compound, symmetry, system, theory, remark, "activation energy for N-vacancy-mediated diffusion at equilibrium under Ta-rich conditions, referenced to the most stable site [eV]", "activation energy for N-vacancy-mediated diffusion at equilibrium under N-rich conditions, referenced to the most stable site [eV]"
TaN, P-6m2, "Sn dissolved, rich limits set by the pure elements or spontaneous vacancies, ignoring other compounds", r2SCAN meta-GGA, this method missed its lab check; may not be converged with the cell's size; this route is in doubt, 10.98, 18.94